[the study of adsorption in BEEF-vdW (on RPBE's structures)] Ta2GaC MAX phase(10-11) slab, slab: large: spread of the adsorption energy of H over BEEF-vdW's ensemble = 0.06 eV